First-principles data

Calculations on monoclinic P21/c HfO2 with 6.25% cation-site In doping and 1.56% of O sites vacant for charge compensation (on a (111) polar-phase template at -2% epitaxial strain, in its own energetically favored orientation, one Hf30In2O63 quasirandom configuration) with r2SCAN+rVV10 (remark: the monoclinic phase is strongly distorted) yield an effective coordination number around In of 5.5, an average bond length of In of 2.131 Å, an effective coordination number around Hf of 6.3, an average bond length of Hf of 2.108 Å, an effective coordination number around O of 3.3 and an average bond length of O of 2.112 Å.

Calculations on ZrO2 in the antipolar Pbca structure, dual-substituted on the cation sublattice with 6.25% In and 6.25% Nb (unstressed, disorder represented by a single Zr28In2Nb2O64 quasirandom cell) with r2SCAN+rVV10 yield an effective coordination number around In of 6.8, an average bond length of In of 2.208 Å, an effective coordination number around Zr of 6.8, an average bond length of Zr of 2.148 Å, an effective coordination number around Nb of 6.7 and an average bond length of Nb of 2.052 Å.

Calculations on ZrO2 in the antipolar Pbca structure, dual-substituted on the cation sublattice with 12.5% In and 12.5% Nb (unstressed, disorder represented by a single Zr24In4Nb4O64 quasirandom cell) with r2SCAN+rVV10 yield an effective coordination number around In of 6.8, an average bond length of In of 2.205 Å, an effective coordination number around Zr of 6.8, an average bond length of Zr of 2.147 Å, an effective coordination number around Nb of 6.6 and an average bond length of Nb of 2.047 Å.

Calculations on non-polar orthorhombic HfO2 (space group Pbcn) co-doped with 12.5 cat.% In and 12.5 cat.% Ta (unstressed, disorder represented by a single Hf24In4Ta4O64 quasirandom cell) with r2SCAN+rVV10 yield an effective coordination number around In of 5.8, an average bond length of In of 2.148 Å, an effective coordination number around Hf of 5.8, an average bond length of Hf of 2.079 Å, an effective coordination number around Ta of 5.7 and an average bond length of Ta of 1.983 Å.

Calculations on monoclinic P21/c ZrO2 with 6.25% cation-site In doping and 1.56% of O sites vacant for charge compensation (on a (001) polar-phase template at +2% epitaxial strain, in its own energetically favored orientation, one Zr30In2O63 quasirandom configuration) with r2SCAN+rVV10 yield an effective coordination number around In of 6.0, an average bond length of In of 2.169 Å, an effective coordination number around Zr of 6.6, an average bond length of Zr of 2.138 Å, an effective coordination number around O of 3.4 and an average bond length of O of 2.141 Å.

With r2SCAN+rVV10, we obtain for Pca2₁ HfO2 with In on 12.5% and Nb on 12.5% of the cation sites (unstressed, disorder represented by a single Hf24In4Nb4O64 quasirandom cell) an effective coordination number around In of 6.5, an average bond length of In of 2.191 Å, an effective coordination number around Hf of 6.7, an average bond length of Hf of 2.129 Å, an effective coordination number around Nb of 6.4 and an average bond length of Nb of 2.039 Å.